Calculated properties

reaction Pt(CH3)3(Cp)* + H* → Pt(CH3)2(Cp)* + CH4* on Pt(111) by harmonic transition-state theory on RPBE//rev-vdW-DF2 (remark: an adsorbate's ring lies on the surface, and has nearly left its metal) -> log10(k_rev/s⁻¹) at 300 °C, per site at unit coverages -13.7
the reaction AlHI2* → AlHI* + I* on Al-terminated NiAl(100) by harmonic transition-state theory on rev-vdW-DF2 (remark: this method missed its lab check on barriers; the saddle has no imaginary mode on a rigid slab; an earlier saddle may be higher) -> log10(k1/s⁻¹), forward step, T = 200 °C 12.6, log10(k1/s⁻¹), forward step, T = 300 °C 12.6, log10(k1/s⁻¹), forward step, T = 400 °C 12.6, log10(k_rev/s⁻¹) at 300 °C, per site at unit coverages 9.7, log10 of the reactive uptake coefficient per gas-surface collision at T = 300 °C 0.0
a (110) superlattice of perovskite SrTiO3 and CaTiO3, 1 and 3 cation planes in turn, stress-free, space group Pcc2, pseudocubic axes a ≤ b by DFT-PBEsol (remark: not checked against measurements; the cell is polar, so this may be a frozen ferroelectric's response; omits the quantum motion that keeps real SrTiO3 non-polar) -> polarization P from ionic displacements and formal charges 26.0 μC cm⁻²
clean AlN(0001)-2×2 with Al adatoms, reaction PH3(g) → PH2* + H* (dissociative adsorption; PH2 goes to the Al rest atom and H to the Al adatom) at an adatom and the nearest rest atom (bare Al and bare Al), 1.00 nm² cell by r²SCAN+rVV10 (remark: its k-points omit Γ, so the gap may be too wide) -> position of the slab's highest filled level on the vacuum scale prior to the reaction step -4.51 eV, lowest unoccupied eigenvalue of the slab prior to the step (E_vac = 0) -3.00 eV
In-Zn-O in the amorphous phase (In:Zn at. ratio 2:1), Zn atom (bonded to 5 O; 2.90 Å from the defect) at interstitial H (charge -1; as H on metal; nearest metals Zn at 1.8 Å, In at 1.9 Å, Zn at 2.3 Å, Zn at 2.9 Å and In at 3.5 Å) by HSE06 on r²SCAN geometries (remark: such values missed their lab check; a learned potential made the glass; usually not the lowest form at this charge) -> ⁶⁷Zn NMR quadrupolar coupling parameter C_Q -23.6 MHz
InSb (F-43m) with Si on 1.56% of the Sb sites (2.3×10²⁰ cm⁻³), periodic array of neutral dopants, at the undoped r2SCAN+rVV10 lattice, no spin-orbit coupling by TASK on r²SCAN geometries (remark: the same calculation in HSE06 missed its lab check) -> absorption-edge blueshift 0.271 eV, m*h,opt 0.355 m₀, unscreened Drude plasma energy 0.936 eV
amorphous phase of In-Ga-Zn-O with 1:3:6 cation stoichiometry, Zn atom (neighbours O at 1.88, 1.90 and 1.93 Å; nearest metal Zn at 2.84 Å; 2.27 Å from the defect) at an O vacancy (charge +2; the missing O was bonded to 1 Ga and 2 Zn; nearest metals Zn at 2.3 Å, Zn at 2.4 Å, Zn at 2.9 Å, Ga at 3.0 Å and Ga at 3.1 Å) by r²SCAN ΔSCF (remark: not checked against measurements; a learned potential made the glass; includes a lasting rearrangement of the glass; without the cell's charged background, about 0.2 eV higher per unit of positive charge) -> XPS chemical shift ΔEb of the Zn 2p level relative to its mean in the defect-free film 0.67 eV
w-ZnO:Be with Be at 8.33% of cation sites, (0001) film at -1% biaxial strain, one quasi-random Zn44Be4O48 cell, uniform polarization reversal through the layered hexagonal structure by DFT-PBEsol (remark: the same calculation in r2SCAN+rVV10 missed its lab check; real films switch at far lower fields) -> intrinsic coercive field from the maximum slope of the switching path, forward 34.6 MV/cm, backward intrinsic coercive field (maximum-slope estimate from the switching path) 35.2 MV/cm
fluorinated m-HfO2(-111) slab with F coverage of 18.3 nm⁻², one impact of a neutral 50 eV Ne atom, incident along the normal, aimed at a point 0.1 Å from the highest Hf atom, on a line that passes 0.54 Å from F 1.8 Å above the top and 0.10 Å from Hf at the top, slab at 0 K, at the moment of the greatest force on the projectile by PBEsol on r²SCAN geometries (remark: not checked against measurements; one trajectory, not a mean) -> E_pot relative to the resting slab plus the isolated projectile 18.89 eV
amorphous phase of In-Ga-Zn-O with 3:2:1 cation stoichiometry, O atom (neighbours Ga at 1.84 Å (which has 4 O), Zn at 1.91 Å (4 O), Zn at 1.92 Å (5 O)), defect-free, quenched sample 4, 1 eV broadening, energy scale calibrated to ZnO's measured peak by LAK with a full core hole on r²SCAN geometries (remark: such values missed their lab check; a learned potential made the glass) -> O K-edge absorption onset at a cross section of 0.25 Mb 532.07 eV, O K-edge XAS centroid (528–548 eV) 538.55 eV, O K-edge XAS peak position (1st of 3 peaks) 534.7 eV, energy position of oxygen K-edge XANES peak 2 of 3 537.7 eV, energy of the 3rd of 3 peaks in the O K-edge XAS spectrum 542.6 eV
α-cristobalite SiO2(101) with 4.9 single silanols per nm², band of the O-H stretch of OH bonded to Si (one mode per cell) at the reacting site before the step Y-O-H* + HfCl4 → Y-O-HfCl3* + HCl (earlier: YCp3 binds at O-H and loses Cp as CpH, then H2O replaces the grafted group's Cp with OH, releasing CpH (twice)), 1.6 nm² cell by rev-vdW-DF2 (remark: not checked against measurements; one OH had gained or lost an atom beforehand, which the equation doesn't show) -> IR intensity per cell with the field normal to the surface 5.0 km/mol
germanium (Ge), Mg_Ge, at the measured lattice, charge -2, Td symmetry, atom: the defect's Mg, with 4 Ge as neighbours by DFT-r2SCAN (remark: the cell may be too small) -> single-atom spring constant k_max along the stiffest direction with all other atoms clamped 9.15 eV/Å², intermediate principal value of the onsite force-constant tensor Φii (all other atoms clamped) 9.12 eV/Å², on-site force constant along the softest direction (all other atoms fixed) 9.08 eV/Å²